Calculated properties

the Σ9 (110) twist grain boundary in fcc Cu | r²SCAN | shortest copper-copper distance: 2.25 Å